Calculations on the reaction Al(DME)* + 3 F* → Al vacancy + AlF3(DME)(g) (DME = 1,2-dimethoxyethane) at a top Al atom (originally bonded to 5 F) on α-AlF3(01-12) at its fivefold site (1.92 nm² cell) with r2SCAN+rVV10 (remark: not checked against measurements) yield a desorption energy of the etch product of 6.68 eV.
Calculations on the reaction Ga(C2H5)3* → Ga vacancy + Ga(C2H5)3(g) at a top Ga atom (originally bonded to 5 F) on GaF3(01-12) (5-fold-coordinated site) (2.01 nm² cell) with rev-vdW-DF2//r2SCAN+rVV10 (remark: not checked against measurements; a state may be metastable) yield a desorption energy of the etch product of 2.09 eV.